Calculated properties

Ru₂CoNi₂Al₃ in R3m, no. 160 was studied in PET-OMat-S (machine-learned potential), where its shear modulus (Hill average) equals 71.88 GPa, its Young's modulus (Hill average) equals 190.5 GPa, its elastic constant C11 equals 313.1 GPa, its elastic constant C12 equals 131.1 GPa, its elastic constant C13 equals 103.2 GPa and its elastic constant C33 equals 335.2 GPa. FeMoS4Cl in P4/nmm was studied in sX-LDA, where its largest spin moment on one atom equals 4.322 μB. MnRh₂In in P4/mmm, no. 123 (under biaxial strain of +1% in the (001) plane) was studied in r2SCAN, where its net moment equals 1.17 μB per atom. ε-Cu3Sn in Pmmn (+1.2% uniaxial strain along [010]) was studied in r2SCAN, where its longest distance from Cu to its first shell of neighbours equals 2.968 Å and its mean transverse strain equals -0.411 %. TaV₅C₄ in P4/m, no. 83 was studied in LDA, where its calculated band gap equals 0.00 eV. ZrPtS₄ in P2/m, no. 10 (under biaxial strain of +2% in the (100) plane) was studied in r2SCAN+D3(BJ), where its lattice constant a equals 5.674 Å, its lattice constant b equals 3.687 Å, its lattice constant c equals 6.036 Å, its density equals 5.454 g/cm³, its mean distance to the nearest neighbour equals 2.455 Å and its shortest distance from Zr to its first shell of neighbours equals 2.568 Å. Ce₂Ir₃PdSi₄ in P-4m2, no. 115 was studied in HSE06, where its calculated band gap equals 0.00 eV. Within LDA, Sr2Zr3O8 in C2/m is found to have a hole mass (harmonic mean over directions) of 2.132 m_e.